First-principles data

Calculations on Hf-site Mg next to a H interstitial defect in baddeleyite-type HfO2 (q = -1) with r2SCAN meta-GGA yield a Bader charge of one O atom 1.4 Å from the defect center of -1.38 e, a Bader charge of one O atom 1.6 Å from the defect center of -1.34 e, a Bader charge of one O atom 2.2 Å from the defect center of -1.31 e, a Bader charge of one O atom 2.5 Å from the defect center of -1.37 e, a Bader charge of one O atom 2.6 Å from the defect center of -1.35 e and a Bader charge of one O atom 2.9 Å from the defect center of -1.39 e. With r²SCAN on r²SCAN+rVV10 geometries, we obtain for a surface O atom (bonded to Si, and to Zr of the adsorbate; 0.4 Å below the adsorbate-free surface's top heavy atom) beside the adsorbed product of the step O-H* + Zr(NMe2)4 → O-Zr(NMe2)3* + HNMe2 on α-cristobalite SiO2(101) with 4.9 single silanols per nm² (coverage 0.61 per nm²) (remark: the product may have lower forms) a net Bader charge of the oxygen atom in the ground state of -1.50 e and a Bader atomic charge q(O) in the core-hole final state, hole charge counted of -0.85 e. With r²SCAN on r²SCAN+rVV10 geometries, we obtain for a surface O atom (bonded to H and Al, and to B of the adsorbate; donating an H bond to O; 0.6 Å above the adsorbate-free surface's top heavy atom) beside intact adsorbed BBr3 on hydroxylated α-Al2O3 (0001) facet with bridge-bonded OH at a surface concentration of 15.3/nm² (surface concentration Γ = 0.73 nm⁻²) (remark: a bond of the surface opens) a net Bader charge of the oxygen atom in the ground state of -1.55 e and a Bader atomic charge q(O) in the core-hole final state, hole charge counted of -0.95 e.